First-principles data

Formula & Space group & System & experimental value & Theory & Remark & Ionization energy [eV] \\
\hline
GaAg$_2$BO$_4$(100) surface & I$\bar{4}$, tetragonal & 12.1 Å film & - & HSE03 & - & 5.91 \\
InSr$_2$As$_2$(100) surface & Cmc2$_1$, orthorhombic & 8.6 Å film & - & GGA-PBEsol & - & 3.73 \\
MgPb2SSe2 & Imm2 & (010) surface, 8.8 Å film & - & GGA-PBEsol & - & 4.24 \\
SnPbSe$_2$ & - & neutral antisite Pb on the Sn sublattice in a sheet, 36-atom cell & - & r2SCAN+rVV10 & doubtful & 5.99 \\
pyrite-type SnN$_2$(001) surface & - & 12.7 Å film & - & optB86b-vdW & - & 4.35 \\
Te & P3121 & (0001) surface, 6.0 Å film & Te (P3121): ionisation energy 4.9 eV (photoemission threshold) & r²SCAN & - & 5.85 \\
lithium zinc germanate(010) surface & Pmn2$_1$, orthorhombic & 11.0 Å film & - & GGA-PBEsol & - & 6.15 \\
BiCuSr(11$\bar{2}$0) surface & P6$_3$/mmc, hexagonal & 9.2 Å film & - & DFT-LDA & - & 3.89 \\
ordered In$_{0.6}$Al$_{0.4}$P(010) surface & Cm, monoclinic & 8.1 Å film & - & r²SCAN & - & 5.70 \\
TaFeSr$_2$O$_6$ & - & (010)-oriented slab, about 11 Å thick, with S for the outermost O & - & r²SCAN & - & 6.54 \\
ordered W$_{0.5}$Mo$_{0.5}$S$_{0.5}$Se$_{1.5}$ & P2$_1$/m, monoclinic & two-dimensional (2D) nanosheet, 1 layer & - & rVV10 & doubtful & 5.63 \\
ZnCd$_2$Se$_3$(010) surface & Imm2, orthorhombic & 12.6 Å film & - & r²SCAN & - & 5.87 \\
SnCaF$_6$(001) surface & Fm$\bar{3}$m, cubic & 8.4 Å film & - & WC & - & 9.25 \\
Li2TeCl6 & P-31m & sheet, 2 layers & - & HISS+SOC & - & 8.04 \\
CdK$_2$Cs$_2$P$_2$(11$\bar{2}$0) surface & R$\bar{3}$m, rhombohedral & 5.8 Å film & - & GGA-PBEsol & - & 2.05 \\
NiInO$_3$(11$\bar{2}$0) surface & R3c, rhombohedral & 7.8 Å film & - & r²SCAN & - & 6.36 \\
TaOI$_2$ & C2/m, monoclinic & two-dimensional (2D) nanosheet, 1 layer & - & DFT-LDA & - & 5.20 \\
CBiO$_3$ & R$\bar{3}$m, rhombohedral & two-dimensional (2D) nanosheet, 1 layer & - & r2SCAN+D3(BJ) & - & 5.63 \\
ZrSe$_2$I$_2$ & C2/m, monoclinic & two-dimensional (2D) nanosheet, 2 layers & - & rVV10 & - & 5.82 \\
GaAl3N3As & P3m1 & (11-20) surface, 6.5 Å film & - & HSE & - & 4.98 \\
LaTaO4 & Cmc21 & (110) surface, 7.6 Å film & - & HSE & - & 6.64 \\
AlInSrTe$_4$(100) surface & P4/nbm, tetragonal & 8.2 Å film & - & HSE12 & - & 6.28 \\
ordered CuIn$_{0.5}$Ga$_{0.5}$SeTe(100) surface & C2, monoclinic & 5.9 Å film & - & HISS+SOC & - & 5.48 \\
NiPdLa$_2$Sb$_2$(11$\bar{2}$0) surface & P$\bar{6}$m2, hexagonal & 9.0 Å film & - & GGA-PBEsol & - & 3.90 \\
PtGeTe(001) surface & P2$_1$3, cubic & 15.6 Å film & - & r²SCAN & - & 4.87 \\
HfTlS$_2$F(010) surface & P2$_1$/m, monoclinic & 12.7 Å film & - & GGA-PBEsol & - & 5.62 \\
GeBi$_2$S$_2$Te$_2$ & R3m, rhombohedral & two-dimensional (2D) nanosheet, 1 layer & - & r2SCAN+rVV10 & doubtful & 4.91 \\
AgBaSF(100) surface & P4/nmm, tetragonal & 16.8 Å film & - & HISS & - & 4.77 \\
AlGa$_2$ScO$_6$(001) surface & C2/c, monoclinic & 10.3 Å film & - & HSE & - & 7.56 \\
HgNO$_3$I & Pnma, orthorhombic & two-dimensional (2D) nanosheet, 1 layer & - & HSE06+D3 & - & 7.81 \\
Na$_2$H$_6$PtO$_6$ & P$\bar{3}$, trigonal & two-dimensional (2D) nanosheet, 2 layers & - & HSE06+D3 & - & 5.90 \\
Pb$_6$Se$_5$Te(010) surface & C2/m, monoclinic & 13.1 Å film & - & HSE & - & 4.96 \\